DFT results

Mn segregated to the Σ11 (113)[11̄0] symmetric tilt GB in face-centred cubic Cu, areal solute density 1.18 atoms/nm² | r2SCAN meta-GGA (remark: this method missed its lab check) | segregation energy from its most stable site in bulk Cu (negative if bound) (most stable site) -0.13 eV